CuNiY (space group P-6m2) by MACE-MPA-0 (machine-learned potential) (remark: without LO-TO splitting) → top optical phonon 223 cm⁻¹